Simulation summary

Compound & Case & Method & Remark & Result \\
\hline
oxygen vacancy occupied by two hydrogen atoms in low-density amorphous InGaZnO$_4$ (4.75 g/cm³) & averaged over sites & HISS + transition-state theory with r²SCAN prefactors & a learned potential made the glass; not checked against measurements; a larger cell would probably lower r2SCAN's barrier at some sites & log10 of the lowest-barrier hop's rate per second (charge 0, from two H on metals to H2, at 100 °C) -8.5; log10 of the lowest-barrier hop's rate per second (charge 0, from two H on metals to H2, at 250 °C) -2.3; log10 of the lowest-barrier hop's rate per second (charge 0, from two H on metals to H2, at 400 °C) 1.2 \\
an interstitial O2 molecule in amorphous In-Ga-Zn oxide (In:Ga:Zn = 2:1:2) & mean over sites beside voids & DD-PBE0 + transition-state theory with r²SCAN prefactors & a learned potential made the glass; not checked against measurements; it may sooner change its charge at most sites; a lower hop is often missed; one hop doesn't show how mobile it is & log10 of the lowest-barrier hop's rate per second (charge 0, O2 moves to another place, at 100 °C) -6.4; log10 of the lowest-barrier hop's rate per second (charge 0, O2 moves to another place, at 250 °C) -1.2; log10 of the lowest-barrier hop's rate per second (charge 0, O2 moves to another place, at 400 °C) 1.7 \\
an interstitial N2 molecule in amorphous In-Ga oxide (In:Ga = 2:1) & mean over sites beside voids & HSE06 (relaxed in HSE06) + transition-state theory with r²SCAN prefactors & a learned potential made the glass; not checked against measurements; a lower hop is often missed; one hop doesn't show how mobile it is & log10 of the lowest-barrier hop's rate per second (charge 0, N2 moves to another place, at 100 °C) -16.9; log10 of the lowest-barrier hop's rate per second (charge 0, N2 moves to another place, at 250 °C) -8.5; log10 of the lowest-barrier hop's rate per second (charge 0, N2 moves to another place, at 400 °C) -3.8 \\